| crystal | case | method | result |
|---|---|---|---|
| prereaction complex for the ligand exchange TaBr5(g) + SiH(CH3)3(g) → TaHBr4(g) + SiBr(CH3)3(g) | multiplicity: singlet | ωB97X-D3(BJ) | Ta-Br distance (bond that the reaction breaks) 2.47 Å; Ta-Br Mayer bond order (bond that the reaction breaks) 1.11; Si-H distance (bond that the reaction breaks) 1.52 Å; Si-H Mayer bond order (bond that the reaction breaks) 0.58; Ta-H distance (bond that the reaction forms) 1.96 Å; Ta-H Mayer bond order (bond that the reaction forms) 0.28 |
| reactant adduct in the vapor-phase protolysis step Ta(OH)3Br2 + H2O → Ta(OH)4Br + HBr | multiplicity: singlet | ωB97X-D3(BJ) | Ta-Br distance (bond that the reaction breaks) 2.58 Å; Ta-Br Mayer bond order (bond that the reaction breaks) 0.88; H-O distance (bond that the reaction breaks) 0.97 Å; H-O Mayer bond order (bond that the reaction breaks) 0.94; Ta-O distance (bond that the reaction forms) 2.31 Å; Ta-O Mayer bond order (bond that the reaction forms) 0.38 |
| the gas-phase protolysis TaBr2Cl3 + HCl → TaBrCl4 + HBr | - | ωB97X-D3(BJ) | Ta-Br distance (reacting bond in the first reactant) 2.42 Å; Ta-Br Mayer bond order (reacting bond in the first reactant) 1.22; Hirshfeld charge on the Ta in the first reactant 0.55 e; H-Cl distance (reacting bond in the second reactant) 1.28 Å; H-Cl Mayer bond order (reacting bond in the second reactant) 0.99 |
| the gas-phase protolysis Ta(NH2)Br4 + NH3 → Ta(NH2)2Br3 + HBr | - | ωB97X-D3(BJ) | Ta-Br distance (reacting bond in the first reactant) 2.47 Å; Ta-Br Mayer bond order (reacting bond in the first reactant) 1.08; Hirshfeld charge on the Ta in the first reactant 0.55 e; H-N distance (reacting bond in the second reactant) 1.01 Å; H-N Mayer bond order (reacting bond in the second reactant) 1.00 |